Crystal	Symmetry	Functional	Result
Sr₂Sc	R3̄m, No. 166	PET-MAD-S 1.6 (machine-learned potential)	formation energy 0.36 eV per atom
Li₂ZnSnSeTe₃	Cm, No. 8	vdW-DF2	formation energy -0.68 eV per atom
TiSiO₄	I4₁/a, No. 88	PET-OMat-S (machine-learned potential)	volume 9.1 Å³ per atom
ordered K₀.₆Li₀.₄I	Imm2, No. 44	DFT-LDA	mean electron effective mass 0.32 electron masses